Computed values

| Compound | Symmetry | Case | Method | Calculated band gap [eV] |
|---|---|---|---|---|
| PdNi3 | R-3m | (10-10) surface, 3.7 Å film | PBEsol+SOC | 0.00 |